Computed values

| Compound | Space group | System | Functional | Remark | Average electron effective mass [m₀] |
|---|---|---|---|---|---|
| Sc2InAl2N5 | R-3m | - | PBE | - | 0.54 |
| triclinic LiHZnP2O7 | P-1 | - | PBE+D3 | - | 0.52 |
| tetragonal InGaAl2Sb4 | P-4m2 | - | PBE | doubtful: the gap is so narrow that the bands may be inverted | 0.02 |
| monoclinic YIn2Al2N5 | Cm | +2% uniaxial strain along [010] | RPBE | - | 0.23 |
| AlInGa2Zn2O8 | Pm | -1% uniaxial strain along [100] | PBEsol | - | 0.22 |
| tetragonal MgGeO3 | I4/mcm | at 5 GPa | LDA | - | 0.32 |
| NbWReS6 | - | sheet, +3.6% biaxial strain in its plane | PBE | - | 1.13 |
| orthorhombic Ga3AlP3Sb | Pmm2 | - | rSCAN | doubtful | 0.19 |
| orthorhombic CrO3 | Ama2 | - | vdW-DF2 | doubtful: the k-points may have missed a band edge, or a crossing of bands | 6.19 |
| monoclinic Cd4SeTe3 | Cm | +2.4% biaxial strain in the (100) plane | r2SCAN | - | 0.09 |
| Sc4HfGeSi2O14 | Cm | on the lattice of In4HfGeSi2O14 | PBEsol | - | 2.17 |
| monoclinic ScAl3N4 | Cm | - | LAK | - | 1.12 |